Simulation summary

formula; space group; system; functional; remark; result
amorphous SiO2 with 4.1×10¹⁴ OH/cm²; -; "reaction O-[C6H15Si]* + Ru(EtCp)2 → O-Ru(EtCp)* + [C6H15Si]EtCp (Ru(EtCp)2 = bis(ethylcyclopentadienyl)ruthenium) at a full inhibitor layer of butyl(dimethylamino)dimethylsilane (bound by SiMe2(nBu)(NMe2) + H* → SiC6H15* + C2H7N; 2.1 per nm²), less one molecule per cell,, 1.45 nm² supercell, gas pressure 10 Pa"; transition-state theory on r2SCAN+rVV10; "not checked against measurements; a higher saddle may lie on the way; from a constrained structure, not a true saddle; one patch of a glass that a learned potential made; the slab has a lower form; with estimated vibrations"; "log10 of the prefactor of the reaction from the adsorbed state in s⁻¹ (250 °C) 12.0; log10 of the rate constant of the reaction from the adsorbed state in s⁻¹ (250 °C) -28.0"
the gas-phase ion-pair formation e⁻ + ReO3Cl → ReO3⁺ + Cl⁻ + e⁻; -; -; PBE0-D3(BJ)//ωB97X-D3(BJ); not checked against measurements; thermochemical threshold energy at 0 K 11.30 eV
bare (110)-oriented tungsten surface; -; "C atom (in C8H23HfN4; bonded to 2 H and N, and to 3 W of the surface) of reacted Hf(NMe2)4 (split into C8H23HfN4 (on W) and H (on W)), at a coverage of 0.88/nm²"; RPBE ΔSCF on r2SCAN+rVV10 geometries; "not checked against measurements; other products may be lower"; core-level C 1s binding-energy shift (relative to C bonded to 3 H and N in gaseous Hf(NMe2)4, after adding the adsorbate-free surface's work function) -0.63 eV
gaseous Sc(N(CH3)2)3; -; 10 Pa in 100 Pa of N2; unimolecular rate theory on ωB97M-V//PBE0-D3(BJ); "this method missed its lab check on main-group rates; the vapour is mostly oligomers, which may decompose faster; faster routes may be missing"; "log10 of an upper bound on the total one-step unimolecular decomposition rate by way of monomers in s⁻¹ (100 °C) -18.3; log10 of an upper bound on the total one-step unimolecular decomposition rate by way of monomers in s⁻¹ (200 °C) -8.9; log10 of an upper bound on the total one-step unimolecular decomposition rate by way of monomers in s⁻¹ (300 °C) -2.8; log10 of an upper bound on the total one-step unimolecular decomposition rate by way of monomers in s⁻¹ (400 °C) 1.4; temperature at which an upper bound on the total one-step unimolecular decomposition rate by way of monomers reaches 0.01 s⁻¹ 315 °C"
am-Ga2O3; -; "O atom (bonded to 2 Ga; to 4 Ga without the defect; 1.98 Å from the defect) at an O vacancy (charge +2; the missing O was bonded to 4 Ga; nearest metals Ga at 1.9 Å, Ga at 2.1 Å, Ga at 2.4 Å, Ga at 2.6 Å and Ga at 3.1 Å)"; LAK on r2SCAN geometries; "such values missed their lab check; a learned potential made the glass"; quadrupole coupling C_Q of ¹⁷O 4.67 MHz
a shorted capacitor of polar (Pca21) Hf0.5Zr0.5O2 (001) between Mo(110) electrodes; -; 8 cation planes thick, ordered alloy, bcc Mo strained to fit the film, abrupt single-domain model, polarization counted from cubic fluorite, with 1/2 F added for each outermost cation at its top interface, polarized away from the top interface, planes counted from the interface that the polarization points away from; r2SCAN+rVV10; not checked against measurements; "mean cation Bader charge in cation plane 1 2.59 e; mean cation Bader charge in cation plane 2 2.67 e; mean cation Bader charge in cation plane 3 2.67 e; mean cation Bader charge in cation plane 4 2.67 e; mean cation Bader charge in cation plane 5 2.67 e; mean cation Bader charge in cation plane 6 2.67 e"
wurtzite GaN with Zn on 8.33% of the cation sites and O on 8.33% of the anion sites; -; stress-free, one quasi-random Ga44Zn4N44O4 cell; r2SCAN; the same calculation in r2SCAN+rVV10 missed its lab check; "optical permittivity perpendicular to c 5.30; optical permittivity along c 5.47"
P on the Al site at the Σ3 (111)[1-10] symmetric tilt grain boundary of CsCl-type NiAl; -; 1.76 solute atoms/nm²; r2SCAN; -; "shortest P-Ni distance 2.25 Å; Bader charge of the P solute -0.51 e; expansion normal to the boundary, relative to the clean one 0.00 Å"
orthorhombic germanium selenide; -; chromium interstitial defect; DD-RSH-CAM; "a lower state may be missing; a less sure level; this method missed its lab check on levels"; zero phonon line (hole capture at charge +1) 0.69 eV
YAl3N4; Cm; As on Y's site, an ordered alloy; DD-RSH-CAM; -; "transition level above valence band (+2/0) 3.32 eV; transition level below conduction band (+2/0) 0.95 eV"
reaction Al(N(CH3)2)2* → Al(N(CH3)2)* + N(CH3)2* on Al-terminated RuAl(100); -; -; rev-vdW-DF2; -; "Al-N distance in the transition state (breaking bond) 3.14 Å; magnitude of the transition state's imaginary frequency (rigid slab) 141 cm-1; net Bader charge on the adsorbate in the transition state -1.05 e; zero-point correction to the forward barrier -0.06 eV"
bare β-Si3N4(0001); -; "band of the C-H stretch of CH3 bonded to N (the 2nd highest in wavenumber of 3 such; one mode per cell) at the reacting site after the step Hf(NEtMe)4 → Hf(NEtMe)3* + NEtMe*, 1.5 nm² cell"; PBEsol; "such values missed their lab check in r2SCAN+rVV10; the product may have lower forms"; harmonic wavenumber 2839 cm-1
bare a-HfO2 slab; -; ligand transfer O* + NbF5 → O-NbF4* + F*, which hands F to a top Hf atom (originally bonded to 5 O), 1.19 nm² surface cell; r2SCAN+rVV10; one patch of a glass that a learned potential made; "F-Hf distance at the transition state (a bond that the reaction forms) 2.01 Å; Nb-O distance at the transition state (a bond that the reaction forms) 1.89 Å; Nb-F distance at the transition state (a bond that the reaction breaks) 2.46 Å; lower bound on the transition state's imaginary frequency 40 cm-1"
N-for-O substitution in amorphous Ga-Zn oxide with 1 Ga to every 1 Zn; -; O site originally coordinated by Ga (1.79 Å) and two Zn (1.90, 1.95 Å), E_F at the CBM, referenced to ½N2 and ½O2; DD-PBE0; "a learned potential made the glass; not checked against measurements, and a related check on crystals missed; a single hole may be bound too weakly; one site in one model"; formation energy (charge 0) 4.57 eV
sinoite (disilicon dinitride oxide); -; iron dopant on a silicon site, μ_i = μ_i(pure element) for every species; r2SCAN with HSE06 band edges; not checked against measurements; "formation energy with Fermi level in mid gap 3.93 eV; most stable charge with Fermi level in mid gap -1 e"
cubic gallium arsenide; -; nickel interstitial defect, total magnetic moment 1 μB for q = +1 and 0 μB for q = 0, metastable configuration at q = 0; DD-r2SCAN; such values missed their lab check; "relaxation energy (charge +1, from the geometry of charge 0) 0.07 eV; relaxation energy (charge 0, from the geometry of charge +1) 0.67 eV"
OH/H2O-terminated AlN(0001) (3:1 ratio, all topmost Al sites occupied); -; etch step *Al + *OH + HF(g) + HF(g) → *Al-F + HF(g) + H2O(g) (HF turning OH into H2O, with a second HF as the proton's relay), 1.00 nm² surface cell; rev-vdW-DF2//r2SCAN+rVV10; "not checked against measurements; other bonds change too; the polar slab has an unscreened field; the surface is metastable, as it has a lower form"; "co-adsorption energy of both molecules before reaction (negative if bound) -1.59 eV; reaction energy (from the separated reactants to the separated products) -0.38 eV; reaction energy (from the separated reactants to the adsorbed products, before desorption) -1.56 eV; desorption energy of both gaseous products 1.18 eV"
Cl-for-O substitution in amorphous Ga-Zn oxide with 2 Ga to every 1 Zn; -; O site, d(Ga–O) = 1.82, 1.84 Å and d(Zn–O) = 1.95 Å in the defect-free cell; HSE06; "a learned potential made the glass; not checked against measurements; one site in one model; includes a lasting rearrangement of the glass"; "reaction energy of filling the O vacancy (negative if favourable) (from ½Cl2, charge 0 when empty and +1 when filled, Fermi level at the conduction band minimum) -0.75 eV; reaction energy of filling the O vacancy (negative if favourable) (from ½Cl2, charge +2 when empty and +1 when filled, Fermi level at the conduction band minimum) -1.91 eV"
(111) surface of platinum carrying 0.9 Br per nm² on the terrace; -; etch step *Pt + *Br → PtBr(g) (the Pt is an adatom, and takes Br from the terrace), 1.07 nm² surface cell; transition-state theory on r2SCAN+rVV10; "not checked against measurements; another form of the site takes a further ligand with no barrier; its electronic state is in doubt; the products lie above the transition state; the saddle may be that of another motion"; "log10 of the rate constant of crossing the barrier in s⁻¹ (25 °C) 7.9; log10 of the rate constant of crossing the barrier in s⁻¹ (250 °C) 10.0; log10 of the rate constant of crossing the barrier in s⁻¹ (600 °C) 11.1"
rutile tin dioxide; -; oxygen self-interstitial, charge +1, spin 1/2, about C1 symmetry, nucleus: Sn with 6 O at 2.06 to 2.07 Å, 4.27 Å from the atom with the most spin; DD-PBE0 on HSE06 geometries; the isotropic part lacks core polarization; "isotropic ¹¹⁹Sn hyperfine coupling a 6.72 MHz; axial ¹¹⁹Sn hyperfine coupling b (A∥ = a + 2b) -0.32 MHz"
cubic zinc-blende ZnO with 4.17% of the cations substituted by Sr; -; σ = 0, single SQS configuration, Zn46Sr2O48; PBEsol; not checked against measurements; energy relative to the wurtzite phase 16.5 meV per formula unit
O-covered Ge(100) at 6.3 O atoms/nm², starting from the clean p(2×2) buckled-dimer surface; -; 1.28 nm² surface cell; r2SCAN+rVV10; a rebuilt layer, which a real surface needn't reach; "mean Bader charge before the modification (surface Ge bonded to 1 O of the added atoms) 0.05 e; mean Bader charge after the modification (surface Ge bonded to 1 O of the added atoms) 0.69 e; mean length of the intact back bonds to Ge before the modification (surface Ge bonded to 1 O of the added atoms) 2.508 Å; mean length of the intact back bonds to Ge after the modification (surface Ge bonded to 1 O of the added atoms) 2.524 Å"
amorphous In-Ga-Zn-O (In:Ga:Zn = 1:1:2); -; "O atom (bonded to 1 Ga and 2 Zn; 2.15 Å from the defect) at interstitial H (charge -1; as a hydroxyl; nearest metals Zn at 2.3 Å, Zn at 2.4 Å, In at 2.5 Å, Zn at 2.8 Å and Zn at 3.1 Å)"; HSE06 on r2SCAN geometries; "such values missed their lab check; a learned potential made the glass; metals trap two of the electrons, and in HSE06 such forms are almost never as stable as charge +1"; quadrupole coupling C_Q of ¹⁷O 4.22 MHz
LiPd2Sn; Fm-3m; r2SCAN structure; LAK; the lattice has imaginary phonons at 295 K in one or more functionals; "ballistic conductance per area (across the (001) plane) 0.907 ×10¹⁵ S/m²; ballistic conductance per area (across the (110) plane) 0.900 ×10¹⁵ S/m²; ballistic conductance per area (across the (111) plane) 0.920 ×10¹⁵ S/m²"
C2H5 transfer from adsorbed Al(CH3CH(CH3)O)(C2H5) to the Al-terminated Al3Ti(110) surface leaving adsorbed Al(CH3CH(CH3)O); -; -; harmonic transition-state theory on RPBE//rev-vdW-DF2; -; "log10 of the forward rate constant in s⁻¹ (200 °C) 5.2; log10 of the forward rate constant in s⁻¹ (300 °C) 6.6; log10 of the forward rate constant in s⁻¹ (400 °C) 7.6; log10 of the backward rate constant in s⁻¹ (300 °C, per site at unit coverages) 11.4"
gas-phase dissociative ionization e⁻ + PtMe3 → PtMe2 + CH3⁺ + 2 e⁻; -; -; B2GP-PLYP-D3(BJ)//ωB97X-D3(BJ); not checked against measurements; thermochemical threshold energy at 0 K 10.97 eV
one Ru atom on a substrate-free GaS single layer with an isolated S vacancy in the uppermost S plane; -; -; RPBE on r2SCAN+rVV10 geometries; the same calculation in r2SCAN+rVV10 missed its lab check; "binding energy (at its deepest site, against the free atom, positive if bound) 5.98 eV; energy relative to an adatom on the pristine sheet (at its deepest site) -4.81 eV"
the gas-phase dissociative electron attachment e⁻ + GeCl3(NMe2) → GeCl3 + NMe2⁻; -; -; ωB97M-V//ωB97X-D3(BJ); not checked against measurements; thermochemical threshold energy at 0 K 2.58 eV
elementary step CH3* + * → CH2* + H* on TaSi2(10-12) with Si termination; -; -; rev-vdW-DF2; this method missed its lab check; activation barrier from the adsorbed reactant 0.75 eV
amorphous Al2O3 between TiN(001) electrodes with 5.2 more O per nm²; -; "Al atom (bonded to 5 O at 1.84 to 1.94 Å and 1 N at 2.11 Å; 2.0 Å into the amorphous Al2O3 from the electrode's outer plane) in a stack"; r2SCAN ΔSCF; "atoms' shifts narrowly missed their lab check; one small model of the interface; the stack has a lower, rebuilt form; the oxide's binding energies are probably too high"; core-level Al 2p binding energy (from the Fermi level, calibrated to one measured line) 74.39 eV
amorphous In-Ga-Zn oxide (In:Ga:Zn = 4:1:1); -; O atom (neighbours Ga at 1.79 Å (which has 4 O), Zn at 1.90 Å (4 O), In at 2.06 Å (6 O)), defect-free, quenched sample 1; r2SCAN; "not checked against measurements; a learned potential made the glass"; initial-state O 1s binding-energy shift (relative to its element's mean in the defect-free film) 0.15 eV
aqueous-phase scission of the yttrium–oxygen bond in Y(OH)F(H2O)-OY(OH)2(H2O) (a molecular model for Y2O3) by the F⁻ ion; -; plus 3 explicit H2O, etchant conc. 1 M, route beginning with attachment of the incoming group to the metal; r2SCAN-D4/SMD//B3LYP-D4; "this method missed its lab check; the metal has fewer neighbors than in many solids, so may react far more easily than its film; the metal may hold too few waters; ωB97M-V's barriers on metals are below measured ones; forms with a further bridge, which can be much lower, were left out"; "Gibbs energy barrier at 25 °C (largest rise from the reactants or any minimum reached first) 37.4 kJ/mol; log10 of the Eyring rate per bond in s⁻¹ (25 °C, 1 mol/L of etchant) 6.2"